* ordered In₀.₃₇₅Ga₀.₅Al₀.₁₂₅S (P3m1): PBE+D3(BJ) electron effective mass 0.20 m0
* ordered W₀.₅Mo₀.₅S₀.₅Se₁.₅ (P3m1), uniaxial strain ε = +1% along [112̄0]: DFT (LDA) (remark: doubtful) electron effective mass 0.55 m0